Calculated properties

RbC4N5 [P21/c], O on N's site, site 4e at 0.43 0.22 0.77, in equilibrium with the phases into which the crystal would decompose | r²SCAN with HSE06 band edges | midgap formation energy: 2.51 eV
TbSF [P4/nmm], V(Tb), at the allowed chemical potentials that minimize its formation energy | r²SCAN with HSE06 band edges (remark: further charges may be stable) | midgap formation energy: 2.70 eV